K4Cu2PSb in Amm2, #38 was studied in r2SCAN, where its volume equals 29 Å³ per atom. Within LDA, Fe3Al5 intermetallic in P4/mmm, #123 is found to have a formation energy of -0.5 eV per atom. the lithium vanadium selenide LiVSe2 in R3m, #160 (+0.75% biaxial strain in the (0001) plane) was studied in LDA, where its volume equals 16 Å³ per atom. CuFeBi in P4/nmm (+0.8% uniaxial strain along [001]) was studied in PET-OMat-S (machine-learned potential), where its energy relative to the unstrained cell equals 0.122 meV/atom and its uniaxial stress, positive in tension equals 0.287 GPa. Within MACE-MPA-0 (machine-learned potential), the hafnium titanium iron antimonide HfTiFe3Sb2 in R3m, #160 is found to have a lowest optical phonon at the zone centre (negative if imaginary) of 107.3 cm⁻¹. the praseodymium gold oxide PrAuO3 in R-3c, #167 (on the lattice of PrCuO3) was studied in SOGGA, where its density of states within about 0.2 eV of the Fermi level equals 1.280 states/eV per atom, its spin polarisation near the Fermi level equals 87.84 % and its largest spin moment on one atom equals 1.785 μB. Within HSE06, TiV4Mo in Cmmm is found to have an elastic Debye temperature of 411.1 K. Within vdW-DF3-opt2, the gold zinc silicide Au5Zn4Si in P4/mmm, #123 is found to have a computed band gap of 0.0 eV.